First-principles data

According to PBEsol, substitutional V on the Rh site at the 1/2⟨110⟩ edge dislocation in rhodium (Rh) (space group Fm3̄m) (Burgers vector 1/2⟨110⟩, line along ⟨112⟩, glide plane (111), one defect per 9.3 Å of line) has a V nearest-neighbour distance at the dislocation core of 2.50 Å, a Loewdin partial charge of the vanadium atom at the dislocation core of 0.37 e, a lowest-energy site to core center distance of 0.9 Å and an excess Voronoi volume of its most stable site in the clean dislocation core of -1.9 %.